RPBE ΔSCF on r2SCAN+rVV10 geometries gives a surface Ta atom (bonded to 10 Ta, and to N of the adsorbate; level with the adsorbate-free surface's top heavy atom; one of 3 alike) beside the adsorbed product of the step NH2* → NH* + H* (earlier: NH2 is adsorbed alone) on bare Ta(110) (coverage 0.81 per nm²) (remark: the product may have lower forms) a core-level Ta 4f7/2 binding energy (from the Fermi level, calibrated to one measured line) of 22.04 eV and a core-level Ta 4f7/2 binding-energy shift (relative to the substrate's own line) of 0.47 eV. PBEsol ΔSCF on r2SCAN+rVV10 geometries predicts that a Ta atom (in C6H19N3OTa; bonded to 3 N and O, and to 2 O of the surface) of the adsorbed product of the step O-Ta(NMe2)4* + H2O → O-Ta(NMe2)3(OH)* + HNMe2 (earlier: Ta(NMe2)5 binds at O-H and loses NMe2 as HNMe2) on amorphous Ta₂O₅ surface with OH at an areal density of 4.7 nm⁻² (0.79 nm⁻² coverage) (remark: its lab check passed, but had no case like this; one small patch, and a learned potential made the glass; the surface is metastable, as it has a lower form; its calibration, in a metal, may not carry over; the product may have lower forms; less sure for a transition metal in a compound) has a core-level Ta 4f7/2 binding energy (from the vacuum level of the adsorbate-free surface, calibrated to one measured line) of 29.26 eV. RPBE ΔSCF on r2SCAN+rVV10 geometries predicts that a Ta atom (bonded to 5 F, and to Mo of the surface) of intact adsorbed TaF5 on pristine molybdenum (110) substrate (0.89 nm⁻² coverage) (remark: its lab check passed, but had no case like this; partly dissociated, with a bond stretched by over 18%; its calibration, in a metal, may not carry over; less sure for a transition metal in a compound) has a core-level Ta 4f7/2 binding energy (from the Fermi level, calibrated to one measured line) of 24.65 eV. PBEsol ΔSCF on r2SCAN+rVV10 geometries gives a surface Ta atom (bonded to H and 3 N, and to O of the adsorbate; level with the adsorbate-free surface's top heavy atom) beside reacted acetic acid (split into C2H3O (on Ta), O (on Ta) and H (on Ta)) on bare θ-TaN(0001), ending in Ta (1.12 nm⁻² coverage) (remark: its lab check passed, but had no case like this; the surface is metastable, as it has a lower form; its calibration, in a metal, may not carry over; other products may be lower) a core-level Ta 4f7/2 binding energy (from the Fermi level, calibrated to one measured line) of 23.04 eV. PBEsol ΔSCF on r2SCAN+rVV10 geometries gives a Ta atom (bonded to 5 Cl, and to 4 Al of the surface) of intact adsorbed TaCl5 on pristine aluminum (111) substrate (0.91 nm⁻² coverage) (remark: its lab check passed, but had no case like this; its calibration, in a metal, may not carry over; less sure for a transition metal in a compound) a core-level Ta 4f7/2 binding energy (from the Fermi level, calibrated to one measured line) of 23.72 eV. HSE06 ΔSCF on r2SCAN+rVV10 geometries predicts that a Ta atom (bonded to 5 N, and to O of the surface) of intact adsorbed Ta(NMe2)5 on clean m-HfO₂(1̄11) (0.76 nm⁻² coverage) (remark: its lab check passed, but had no case like this; partly dissociated, with a bond stretched by over 18%; its calibration, in a metal, may not carry over; less sure for a transition metal in a compound) has a core-level Ta 4f7/2 binding energy (from the vacuum level of the adsorbate-free surface, calibrated to one measured line) of 30.38 eV.